| Formula | Space group | Method | Remark | E_f [eV per atom] | measured |
|---|---|---|---|---|---|
| FeIr4Ge3 | P4/mmm | DFT-PBEsol | - | 0.01 | - |
| hexagonal SrKCO3F | P-6m2 | DFT (LDA) | - | -2.76 | - |
| trigonal NbTa2SiC4 | P3m1 | DFT (LDA) | doubtful: it includes the strain energy of another functional's geometry | 0.08 | - |
| monoclinic Zn2CdSeTeS | Cm | DFT-PBEsol | - | -0.55 | - |
| TaRu3In2 | P4/mmm | PET-MAD-S 1.6 (machine-learned potential) | - | -0.28 | - |
| orthorhombic AuBa2Sb | Amm2 | DFT-PBEsol | - | -0.86 | - |
| monoclinic BaAs2 | P2_1/m | PET-OMat-S (machine-learned potential) | - | -0.77 | - |
| NaAlSiO4 | I-4 | DFT-r2SCAN | - | -3.02 | NaAlSiO4 (phase not stated): formation enthalpy = -2094.7 kJ/mol (298 K) |